Computed values

According to PBEsol on r2SCAN+rVV10 geometries, rutile-phase TiO2 containing 1 Mg in place of Ti and 1 vacant O site per 8 formula units (most stable configuration found, (101)-oriented film pseudomorphic on RuO2, P1 symmetry, axes of the ideal rutile cell) (remark: not checked against measurements; for one orientation of the dopants) has an average BEC of O along a of -2.82 e, an average Born effective charge of O along the b axis of -2.72 e and a mean O Born charge Z* parallel to the c axis of -3.15 e. According to r2SCAN+rVV10, tetrakis(dimethylamido)hafnium adsorbed on a full inhibitor layer of p-toluidine (bound by toluidine → C7H8N* + ½ H2; 2.0 per nm²) on bare tungsten(110) (cell footprint 1.48 nm²) has a min. d(H···H) between adsorbate and inhibitor of 2.10 angstrom, a height of the precursor Hf atom above the topmost heavy atom of the undisturbed layer of 3.7 angstrom and a net Bader charge of the adsorbed molecule of 0.00 e. At the r²SCAN level, the Σ5 (310)[001] symmetric tilt grain boundary in rutile TiO2 (remark: not checked against measurements; may depend on the cell's size) shows a W_sep (to plain, relaxed crystal faces) of 1.59 J/m². At the r2SCAN+rVV10 level, the band of the rock of CH3 bonded to C (mixed with the rock of CH2 bonded to C and N; the 3rd highest in wavenumber of 3 such; one mode per cell) at the reacting site after the step O-H* + Hf(NEtMe)4 → O-Hf(NEtMe)3* + HNEtMe on alpha-cristobalite SiO2 (101) surface carrying 4.9 × 10¹⁴ single silanols/cm² (cell covering 1.6 square nanometres) (remark: the product may have lower forms) shows a participation of the named motion in the band of 46 %. At the one-shot HSE06 on r2SCAN+rVV10 orbitals and geometries level, a free-standing (101) film of 5 cation layers cut from tetragonal (P42/nmc) HfO2 (indexed on a 3.6 × 3.6 × 5.2 Å cell, with 3 NH3 taken up on each face per 45 Å² cell) (remark: not checked against measurements; it may have no barrier to the lower form; sensitive to the arrangement of H; only metastable) shows an ionisation potential shift relative to the clean slab (measured from the bulk valence band maximum, averaged over the two faces) of -2.45 eV. According to CCSD(T)//ωB97X-D3(BJ), gaseous IrMe2 (name: dimethyliridium) (remark: not checked against measurements) has a vertical IP of 8.02 eV, an adiabatic ionization energy (AIE) of 7.94 eV and an electron affinity (vertical) of 1.11 eV. At the harmonic transition-state theory on r2SCAN+rVV10//rev-vdW-DF2 level, the reaction Ta(N(CH3)2)2(NH)* + H* → Ta(N(CH3)2)(NH)* + HN(CH3)2* on N-terminated ε-TaN(10-11) (remark: the same calculation in rev-vdW-DF2 missed its lab check on barriers; the saddle is only one stage's, and another may be higher; DFT didn't follow the whole path) shows a 200 °C forward rate constant per site at unit coverages, log10(k/s⁻¹) of -14.9, a 300 °C forward rate constant per site at unit coverages, log10(k/s⁻¹) of -9.9, a 400 °C forward rate constant per site at unit coverages, log10(k/s⁻¹) of -6.4 and a log₁₀(k_−1/s⁻¹), reverse step, per site with θ = 1 for each reacting adsorbate, T = 300 °C of 2.8. At the r²SCAN level, the Ni vacancy on Al-terminated D513 Ni2Al3(10-10) (ideal cut, lowest-energy termination) (remark: this method missed its lab check on pure metals' adatoms; its lowest form is Al vacancy plus Al on Ni's site; a lower path may exist) shows a migration energy Em for motion along [010] of 2.35 eV, an activation energy Q for [010] diffusion, formation plus migration, at exact stoichiometry and 300 °C of 2.64 eV, an energy difference ΔE (saddle point minus unreconstructed defect) for the [010] migration path of 2.27 eV, a migration energy perpendicular to [010] of 2.69 eV, an Arrhenius activation energy for diffusion (formation + migration) at right angles to [010], stoichiometric material at 300 °C of 2.98 eV and an E_saddle (⊥ [010], relative to the unreconstructed defect) of 2.61 eV. At the r²SCAN level, an In atom (neighbours O at 2.07, 2.12, 2.21, 2.21, 2.25 and 2.37 Å; nearest metal Ga at 3.08 Å; 3.73 Å from the defect) at an O vacancy holding one H (charge 0; as H on metal; the missing O was bonded to 2 In, 1 Ga and 1 Zn; nearest metals Zn at 2.0 Å, In at 2.3 Å, In at 2.3 Å, Ga at 2.3 Å and Ga at 3.3 Å) in amorphous oxide with a metal composition of In:Ga:Zn = 4:1:1 (remark: not checked against measurements; a learned potential made the glass; it may ionize in a larger cell; this method's Ga and In couplings were 30 to 70% too small in two measured radicals; the isotropic part lacks core polarization; this form is never the stable one in HSE06) shows an isotropic ¹¹⁵In HFCC of 81.9 MHz, a smallest-magnitude principal value of the ¹¹⁵In hyperfine tensor of 81.3 MHz, a ¹¹⁵In hyperfine coupling tensor principal component (intermediate in magnitude) of 81.8 MHz and a principal value of A(¹¹⁵In) with the largest magnitude of 82.5 MHz. According to HSE06 on r2SCAN+rVV10 geometries, a free-standing (001) film of 4 cation layers cut from polar orthorhombic (Pca21) ZrO2 (polar axis c, with 2 H2O taken up on each face per 27 Å² cell, faces named by its polarization as cut) (remark: the same calculation in r2SCAN+rVV10 missed its lab check; the film left that phase as it relaxed, and what it became depends on the search; rough, as the bare film leaves this phase) has a binding energy per adsorbed H2O relative to the pristine film (negative for favorable binding) of -1.203 eV. According to transition-state theory on ωB97M-V//PBE0-D3(BJ), the gas-phase reaction As(OMe)3 + H2O → As(OH)(OMe)2 + MeOH (remark: not checked against measurements; the barrier from the reactants' complex may be much higher) has a log10(k_obs/s⁻¹) under pseudo-first-order conditions, 100 Pa co-reactant, 200 °C of -9.2, a log10(k_obs/s⁻¹) under pseudo-first-order conditions, 100 Pa co-reactant, 300 °C of -7.2 and a log10(k_obs/s⁻¹) under pseudo-first-order conditions, 100 Pa co-reactant, 400 °C of -5.8. At the HSE06 on r2SCAN geometries level, an H atom (neighbours Ga at 1.55 Å (which has 3 O); nearest O at 2.71 and 2.74 Å) at interstitial H (charge -1; as H on metal; nearest metals Ga at 1.6 Å, Zn at 3.0 Å, In at 3.0 Å, Zn at 3.1 Å and Ga at 3.2 Å) in InGaZnO4 (amorphous, quench rate = 270 K/ps) (remark: such values missed their lab check, which had only other elements; a learned potential made the glass; usually not the lowest form at this charge; includes a lasting rearrangement of the glass) shows a ²H quadrupole coupling constant C_Q of 0.080 MHz and an EFG asymmetry parameter η of 0.04.